Simulation summary

Within GGA-PBEsol, Sn2GeSi [R3m] (+3% biaxial strain in the (0001) plane) is found to have an energy relative to the unstrained cell of 17.60 meV/atom and a mean in-plane stress, positive in tension of 3.281 GPa.